Calculated properties

formula  system  functional  remark  defect level (-1/-2) above EV of silicon [eV]
silicon vacancy near the interface between SiO2 and Si(001) in model 2  d_int = 2.7 Å (in Si, from interface #1)  DFT-HSE06  one site in one model; one charge is only metastable; includes a wider rearrangement of the stack; this method missed its lab check  1.17
O vacancy near the interface of a HfO2 and SiO2 bilayer on Si(110), HfO2 outermost  in amorphous SiO2, 1.2 Å from interface 1 with the upper Si(110) face, site coordinated by 2 Si  HISS  one site in one model; one charge is only metastable; a charge may be bound only by the small cell; the same calculation in HSE06 missed its lab check  2.19